Computed values

With r²SCAN, we obtain for Ta2FeNiGe2 [Pmn21] a computed bandgap of 0.00 eV.

Calculations on Te-site I in Te7O6F30 [No. 2] with the study of a defect in HSE06 (with r2SCAN+rVV10's lattice and size correction) yield a defect acceptor ionization energy E_A − E_V calculated with HSE06 of 3.48 eV, a distance of the deepest charge transition level from the closer band edge, calculated with HSE06 of 2.15 eV and a dopant donor level below the CBM (HSE06) of 2.15 eV.

Calculations on SnGe3W4O16 [R3] with r²SCAN yield an enthalpy of formation of -1.92 eV/atom.

Calculations on TaW5TcO21 (tantalum tungsten technetium oxide) [No. 1] with HSE yield a computed bandgap of 2.58 eV.

With r²SCAN, we obtain for MgLiB15C3N12 [No. 148] a total magnetic moment per atom of 0.00 μB per atom.

Calculations on intermetallic KCu4Sn2 [No. 166] with r2SCAN+rVV10 yield a density of 6.16 g/cm³, an energy above the convex hull of competing phases of 60 meV per atom, a crystal binding energy relative to isolated atoms of 3.54 eV/atom and a density of states at the Fermi level of 0.25 per eV per atom.

Calculations on AlGa26NbTi8BaO5 [No. 107] with r²SCAN yield an enthalpy of formation of -0.85 eV/atom.

With OFR2, we obtain for Ni7IrAs7TeSe8 [P1] a computed bandgap of 0.00 eV.

Calculations on the (114) surface of scheelite-type Mo2BiNaO8 [No. 82] with r2SCAN+rVV10 yield a surface energy per unit area of 0.63 J/m^2.

With r²SCAN, we obtain for the (001) surface of Ca5Tb4Ge10 [Amm2] a surface energy per unit area of 0.52 J/m^2.

Calculations on Be7Cu16PbGe8Te32 [No. 1] with HSEsol yield a computed bandgap of 0.81 eV.

With r²SCAN, we obtain for La4Si4O5N6 [P213] an enthalpy of formation of -2.23 eV/atom.